LiMgZnCoMn2O8 (P212121)
functional: r2SCAN+U
formation energy per atom: -2.0 eV atom⁻¹

tetragonal NaAlTe2 (I-42d, tetragonal)
functional: r2SCAN meta-GGA
formation energy per atom: -0.8 eV atom⁻¹

Li10Rh2H7 (P-3m1)
functional: r2SCAN meta-GGA
formation energy per atom: -0.4 eV atom⁻¹

Cr2ReO6 (P42/mnm)
functional: r2SCAN+U
formation energy per atom: -2.1 eV atom⁻¹

monoclinic MnRhZrO5 (P21/c, monoclinic)
functional: r2SCAN+U
formation energy per atom: -2.4 eV atom⁻¹

hexagonal Zr2Nb6Fe11 (P-6m2, hexagonal)
functional: r2SCAN meta-GGA
formation energy per atom: -0.1 eV atom⁻¹

triclinic V2OCl4 (P-1, triclinic)
functional: r2SCAN+U+rVV10
formation energy per atom: -1.6 eV atom⁻¹

tetragonal ZnAu2GeS4 (I-4, tetragonal)
functional: r2SCAN meta-GGA
formation energy per atom: -0.3 eV atom⁻¹

trigonal Zn3CoO4 (P3m1, trigonal)
functional: r2SCANh
formation energy per atom: -1.6 eV atom⁻¹

monoclinic Al3C2N (P2/m, monoclinic)
functional: r2SCAN meta-GGA
formation energy per atom: -0.6 eV atom⁻¹

rhombohedral SrSiF6 (strontium fluorosilicate) (R-3, rhombohedral)
functional: r2SCAN meta-GGA
formation energy per atom: -3.8 eV atom⁻¹

Cr2CN (P63/mmc)
functional: r2SCAN meta-GGA
formation energy per atom: -0.3 eV atom⁻¹

W7Ge3 (P4/nmm)
functional: r2SCAN meta-GGA
formation energy per atom: 0.1 eV atom⁻¹

orthorhombic Co2Ni4Si3 (Pnma, orthorhombic)
functional: r2SCAN meta-GGA
formation energy per atom: -0.4 eV atom⁻¹

monoclinic Nb2Rh2B3 (Pc, monoclinic)
functional: r2SCAN meta-GGA
formation energy per atom: -0.7 eV atom⁻¹

trigonal AgGaPo2 (P3m1, trigonal)
functional: r2SCAN+rVV10
formation energy per atom: 0.0 eV atom⁻¹